DFT results

| Formula | Case | Functional | Remark | Result |
|---|---|---|---|---|
| suspended 6-cation-layer-thick TiO₂ membrane cut parallel to the (101) plane of anatase (I41/amd) | 2×1 cell, bare, doped with 2 Lu for Ti and 1 O vacancy per 39 Å² cell, dopants in the outermost cation layer | one-shot HSE06 on r²SCAN+rVV10 orbitals and geometries | not checked against measurements; one-shot gaps come out too wide in this compound; the k-mesh can miss a band edge; 4f levels left out | electron affinity (E_vac − E_C), near-dopant face 3.19 eV; electron affinity (EA) at the face farther from the dopants 4.24 eV; calculated electronic band gap (counting any surface states) 4.15 eV |
| one O atom on free-standing monolayer 1H-WSe2 with two Se vacancies, one in each face and as close as they can be | - | transition-state theory on rev-vdW-DF2 on r²SCAN+rVV10 geometries | not checked against measurements; bonds of the sheet break open; only between two bound sites, not for getting free; assumes that the spin changes freely; leaving the opening costs more; rough, by a factor of ten or more; no tunnelling | lg(k_cross/s⁻¹) for the barrier through the sheet (from the landing site, 25 °C) -16.1; lg(k_cross/s⁻¹) for the barrier through the sheet (from the landing site, 400 °C) 0.2 |
| amorphous In-Zn oxide (In:Zn = 1:2) | In atom (bonded to 5 O; to 4 O without the defect; 3.84 Å from the defect) at an O vacancy (charge +2; the missing O was bonded to 1 In and 3 Zn; nearest metals Zn at 1.6 Å, Zn at 2.2 Å, Zn at 2.2 Å, In at 3.2 Å and In at 3.3 Å) | HSE06 on r²SCAN geometries | such values missed their lab check, which had only other elements; a learned potential made the glass; includes a lasting rearrangement of the glass | ¹¹⁵In quadrupole coupling C_Q (eQV_zz/h) -221 MHz |
| the third transition state in the aqueous cleavage of the Si-O bond of SiF3-OGa(OH)2(H2O) (a cluster model of a silicate of Ga) by OH⁻ | 3 further explicit waters, etchant at 1 mol/L, associative path; at this point: H transfer | ωB97M-V/SMD//B3LYP-D4 | - | WBI of the Si–O bond to the leaving group 0.65; intrinsic atomic orbital (IAO) charge on the Si center 2.00 e; partial charge on the leaving oxygen from intrinsic atomic orbital analysis -0.92 e |